Simulation summary

Compound & Space group & Method & Remark & Highest Γ-point phonon frequency [cm⁻¹] \\
\hline
CoAgSi2 & Pmn21 & MACE-MPA-0 (machine-learned potential) & without LO-TO splitting & 366 \\